Computed values

Si(100)(2×1)-H, one H atop each dimer atom, etch step (*Si)2(*SiH)SiH + HF(g) + H2O(g) → (*Si)(*SiH)SiHF + *SiH + H2O(g) (HF breaking the Si-Si back bond, with H2O as the proton's relay), 1.18 nm² cell by r²SCAN+rVV10 (remark: this method missed its lab check on barriers) => activation barrier (from the adsorbed state) 1.50 eV, transition-state energy (relative to the separated reactants) 0.71 eV, reverse barrier (from the adsorbed products) 1.58 eV
monoclinic HfO2 (space group P21/c), C on O's site, charge -2, at a 4-fold site of O, C1 symmetry, local vibrational mode: the only one by r²SCAN (remark: its lab check passed, but had no case like this; may lie within the host's longitudinal optical band) => isotope shift of the harmonic wavenumber (¹³C in place of ¹²C at the defect's C) -25.5 cm-1
amorphous ternary oxide containing indium and gallium in a mole ratio of 1 to 5, O atom (bonded to 2 In and 2 Ga; 3.18 Å from the defect) at an O vacancy (charge +2; the missing O was bonded to 3 Ga; nearest metals Ga at 1.7 Å, Ga at 2.1 Å, Ga at 2.2 Å, Ga at 2.4 Å and Ga at 3.2 Å) by r²SCAN (remark: not checked against measurements; a learned potential made the glass; without the cell's charged background, about 0.2 eV higher per unit of positive charge; with the core hole its sign may differ) => initial-state O 1s binding-energy shift (relative to its element's mean in the defect-free film) 0.27 eV, initial-state O 1s binding-energy shift (relative to the same atom without the defect) 0.18 eV
methylated amorphous SiO2 as a model for SiOCH, with 2.8 Si–CH3 nm⁻² and 1.4 OH nm⁻², reaction O-H* + Ru(EtCp)(dmpd) → O-Ru(EtCp)* + Hdmpd (Ru(EtCp)(dmpd) = (2,4-dimethylpentadienyl)(ethylcyclopentadienyl)ruthenium) at a full inhibitor layer of bis(dimethylamino)dimethylsilane (bound by SiMe2(NMe2)2 + H* → SiC4H12N* + C2H7N; 0.7 per nm²), 1.45 nm² cell, gas at 10 Pa by transition-state theory on ωB97M-V//r²SCAN+rVV10 (remark: not checked against measurements; from a constrained structure, not a true saddle; one patch of a glass that a learned potential made; the slab may have a lower form; the top may be a constrained point on the way into the layer; with estimated vibrations) => Arrhenius activation energy of the reaction from the adsorbed state (250 °C) 1.93 eV, log10 of the rate constant of the reaction from the adsorbed state in s⁻¹ (250 °C) -4.9, log10 of the reverse rate constant in s⁻¹ (250 °C) 5.5, log10 of the reaction probability per collision (250 °C) -16.7
COH* → CO* + H* on the Si-terminated tetragonal WSi2(112) surface by optB88-vdW//rev-vdW-DF2 (remark: not checked against measurements) => reaction energy (each species adsorbed separately) -0.62 eV
clean (110) facet of W, bis(ethylcyclopentadienyl)ruthenium adsorbed on a full inhibitor layer of (dimethylamino)trimethylsilane (bound by SiMe3(NMe2) → SiC5H14N* + ½ H2; 2.0 per nm²), less one molecule per cell,, 1.48 nm² cell, gas at 10 Pa by transition-state theory on rev-vdW-DF2//r²SCAN+rVV10 (remark: not checked against measurements; with estimated vibrations) => log10 of the equilibrium fractional coverage by the intact molecule, ignoring reactions (250 °C) -1.0
cubic HfZn22 (space group No. 227) by rev-vdW-DF2 (remark: not checked against measurements) => formation energy 0.0 eV/atom
rhombohedral ZnInGaO4 (space group No. 160), Si(Zn), ordered model, charge +2 by r²SCAN => displacement of Si from the lattice site 0.11 Å
zinc-blende InSb (space group F-43m), interstitial Fe by HSE => distance from the Fe atom to its nearest neighbour, Sb (charge +2) 2.77 Å, distance from the Fe atom to its nearest neighbour, Sb (charge +1) 2.69 Å
layered hexagonal (held flat) Al0.75Sc0.25N with Ga on 8.33% of the cation sites, clamped to the wurtzite phase's (0001) plane at -3% biaxial strain, one quasi-random Al32Sc12Ga4N48 cell by GGA-PBEsol (remark: not checked against measurements) => energy relative to the wurtzite film 509.6 meV per formula unit
near-interface O vacancy in the nitrided SiO2/4H-SiC system on the polar (0001) and (000-1) faces, 3.9 Å into the amorphous SiO2 from interface 1, the Si face, (0001), of 4H-SiC against nitrided SiO2, at a site bonded to 2 Si by TASK (remark: one site in one model; not converged with the cell's size; the same calculation in HSE06 missed its lab check) => effective correlation energy U (charge +1) -1.15 eV
trisilylamine adsorbed on 4H-SiC(0001), with one H on each top Si atom, coverage 1.02 per nm², intact by ωB97M-V//r²SCAN+rVV10 (remark: not checked against measurements) => adsorption energy (negative if bound) -0.47 eV